[DFT-r2SCAN] Zn3Ge7P6 (P-42m): density ρ = 4.48 g cm⁻³, energy relative to competing phases = 20 meV atom⁻¹, cohesive energy E_c = 3.44 eV per atom